Calculated properties

ZnCu<sub>2</sub>SiS<sub>2</sub>Se<sub>2</sub> (Fmm2), -3% biaxial strain in (001), no Poisson relaxation by DFT (r2SCAN) (remark: without LO-TO splitting) => ω<sub>max</sub>(Γ) 496 1/cm
MgHg2Cl6 (C2/m) by r²SCAN+D3(BJ) => cell volume per atom 24.7 Å3/atom
zinc blende ZnS, +1% [001] uniaxial strain by PBEsol+U+D3(BJ)-ATM => lowest Γ-point phonon frequency excluding acoustic modes (imaginary reported as negative) 293.3 1/cm, mean high-frequency relative permittivity 5.837, n<sub>avg</sub> (long-wavelength limit, mean over directions) 2.416, birefringence Δn (n<sub>e</sub> − n<sub>o</sub>) 0.011; vs experiment: unstrained ZnS (wurtzite, P63mc): size of the birefringence 0.004 (single crystal, at 1400 nm); unstrained ZnS (zincblende, F-43m): electronic permittivity 5.105 (polycrystal, CVD multispectral grade, high-frequency limit); unstrained ZnS (β, cubic, F-43m): refractive index 2.368 (single crystal, at 589 nm)
Rh<sub>3</sub>Ca<sub>2</sub>Sb (R-3m), keeping the Ca<sub>2</sub>Rh<sub>3</sub>As lattice by BLYP => theoretical band gap 0.00 eV